Simulation summary

Formula & System & Functional & Remark & Calculated mean energy of the lowest majority-spin impurity band in the gap (above the valence band edge) [eV] & Calculated bottom of the lowest majority-spin impurity band in the gap (above the valence band edge) [eV] & Calculated top of the lowest majority-spin impurity band in the gap (above the valence band edge) [eV] & Degree of filling of the lowest majority-spin impurity band in the forbidden gap [%] & Share on Si of the lowest majority-spin impurity band in the gap [%] & Share on Si's neighbors of the lowest majority-spin impurity band in the gap [%] \\
\hline
P63mc GaN containing 2.7×10²¹ cm⁻³ of Si_N substitutional defects (6.25% of N sites) & non-SOC calculation, ordered array of neutral impurities, host at its undoped r2SCAN lattice constants & LAK on r²SCAN geometries & not checked against measurements; the valence band edge is ill-defined & 0.050 & -0.59 & 0.62 & 100 & 21 & 32 \\